DFT results

Formula; Symmetry; Theory; Lowest ω_opt(Γ) (< 0 if imaginary) [cm-1]
LiSnNO; R3m; DFT (PBEsol); 120.9
TiBiS2; P-6m2, #187; hybrid DFT (HSE06); 46.49
NaScGeO4; I-4, #82; SevenNet-l3i5 (machine-learned potential); 145.6
Cd3Sb2; P-3m1; PET-MAD-S 1.6 (machine-learned potential); 46.44